Simulation summary

DFT-r2SCAN predicts that YTiIr2Al (space group I-4m2) has a states at the Fermi level of 0.72 per eV per atom.
DFT-r2SCAN predicts that Al4PdRu3 (space group Pmmm) has a states at the Fermi level of 0.44 per eV per atom.